Computed values

Calculations on NbSe₂Br₂ (space group C2/m) with a calculation of effective masses (r²SCAN on HSE06+D3's structure, without spin-orbit coupling) yield a mean hole mass of 1.75 mₑ, a density-of-states mass of the electrons of 4.37 mₑ, an electron mass in the lightest direction of 0.25 mₑ, an electron mass in the heaviest direction of 7.53 mₑ, an electrons' distance to the next band at their edge of 1.06 eV and a density-of-states mass of the holes of 3.16 mₑ.
With r²SCAN+rVV10, averaged at 300 K, we obtain for CsAuIBr2 (space group I4/mmm) a mean hole mass of 0.22 mₑ.